* HfVCoSi2 (space group I-4m2), on the lattice of HfZrCoSi2: HSE06 calculated bandgap 0.0 eV
* TiTe3 (space group #11): v2-sregTM DOS within ~0.2 eV of E_F 0.342 states/eV per atom
* BeMgSi2P4 (space group #82): MS0 heat of formation -0.5 eV atom⁻¹
* BiSbOS2 (space group #36): r2SCAN harmonic mean of the directional hole effective masses 0.554 m_e
* PbFI, 2D form, +1% in-plane uniaxial strain perpendicular to the shortest lattice vector: LDA (VWN) calculated bandgap 2.1 eV
* Ga2In2N3As (space group #156), ε_[0001] = +1.6%, uniaxial: r2SCAN V/N 16 A^3/atom
* C4H7N3Te2 (space group #14): LDA (remark: doubtful: the cells may differ in a second way, such as a distortion that only some of them made, so their differences needn't come from the stated change) calculated bandgap 0.6 eV
* Al3Cu6Eu2Ba (space group #12): PBEsol lattice parameter a 7.368 Å, b-axis lattice constant 12.75 Å, c 5.714 Å, density ρ 6.196 g cm⁻³, average nearest-neighbour interatomic distance 2.585 Å, conventional unit-cell parameter β 115.6 °